Calculated properties

bare TiN(100) versus amorphous SiO₂ with 4.1 OH per nm², initial uptake of ZrCl4 after the inhibitor butanethiol (100 Pa; a full layer wherever it stays), precursor at 10 Pa by transition-state theory on r2SCAN+rVV10 (no better than guessing on published processes) (remark: this method missed its lab check on sticking probabilities; first steps on ideal surfaces, not a film's selectivity; one patch of a glass that a learned potential made; the limits are for a further step that takes 1 s or no time; the slab has a lower form; this approach missed its lab check on selectivity; uptake on TiN(100) is rough) → lower bound on log10 of the TiN(100):SiO₂ uptake-rate ratio at 150 °C -36.0, lower bound on log10 of the TiN(100):SiO₂ uptake-rate ratio at 250 °C -29.9, lower bound on log10 of the TiN(100):SiO₂ uptake-rate ratio at 350 °C -25.6, upper limit of log10 of the uptake rate on TiN(100) over that on SiO₂ at 150 °C -33.3, upper limit of log10 of the uptake rate on TiN(100) over that on SiO₂ at 250 °C -27.8, upper limit of log10 of the uptake rate on TiN(100) over that on SiO₂ at 350 °C -23.9